formula  space group  theory  remark  m_e* [mₑ]
BaGe2Br6  C2/m, no. 12  r²SCAN+rVV10  -  0.55
BiInSr  P3m1, no. 156  r²SCAN  doubtful: the gap is so narrow that the bands may be inverted  0.22